| crystal | space group | system | method | result | expt. |
|---|---|---|---|---|---|
| wurtzstannite copper zinc germanium sulfide | - | - | DFT-r2SCAN | density 4.41 g/cm³; energy above competing phases 6 meV/atom; cohesive energy 3.68 eV/atom | density 4.35 g/cm³ (orthorhombic) |
| Sc5TeSe4 | Immm, no. 71 | - | DFT-r2SCAN | shear modulus 41 GPa; Young's modulus 106 GPa | - |
| Cd2Sn2As3P | C2 | (101) surface | r²SCAN+rVV10 | surface energy 0.74 J/m² | - |
| Sc8NiIn23 | P4/mmm | - | DFT-r2SCAN | formation energy -0.39 eV per atom | - |
| InYTe3 | Ama2, no. 40 | - | DFT-HSE06 | theoretical least direct gap 1.59 eV; theoretical band gap with spin-orbit coupling 1.19 eV | - |
| Cu3PdMg2(01-15) slab | R-3m, no. 166 | - | DFT-r2SCAN | surface energy 1.39 J/m² | - |
| LiGaO2 (lithium gallate) | Pna2_1, no. 33 | - | DFT-r2SCAN | bulk modulus 95 GPa | - |
| wurtz-stannite MgCu2SiSe4 | - | neutral V(Se) | r²SCAN+rVV10 | change of the net moment by a vacancy 0.00 μB | - |